{"compound": "Co3ZrGe2Si2", "space_group": "#6", "method": "MACE-MPA-0 (machine-learned potential)", "incompressibility [GPa]": 134}
{"compound": "PdPt2Ca3Sr", "space_group": "#160", "system": "R3m atomic arrangement with 25% mixed pairs", "method": "r2SCAN+SOC", "remark": "doubtful: it includes the strain energy of another functional's geometry", "formation energy from the elements [eV atom⁻¹]": -0.8}